| Crystal | Space group | Case | Method | Result |
|---|---|---|---|---|
| AlAs | - | substitutional F impurity at the As site, charge-neutral defect, F relaxed from the lattice site to an interstitial-like position next to a vacancy | HSE06 hybrid DFT | length of each of the 2 shortest F–Al contacts, counting neighbors of F and of its unrelaxed position 1.88 Å; F–Al bond-stretching force constant k (2 closest Al among the neighbours of F and of its original site) 3.1 eV/Å²; d(F–Al) for the 3rd–4th closest Al atoms among the neighbours of F and of its original site 3.19 Å; F–Al stretching force constant for the 3rd to 4th nearest Al among the neighbors of F and of its initial site 0.2 eV/Å² |
| α-Al2O3 | R-3c | interstitial F, charge -1 | r2SCAN meta-GGA | d(F–Al) for the 2 closest Al atoms 1.79 Å; k_stretch(F–Al) for the 2 nearest Al atoms 7.3 eV/Å²; d(F–O) for the 6 closest O atoms 2.18 Å; k_stretch(F–O) for the 6 nearest O atoms 9.7 eV/Å² |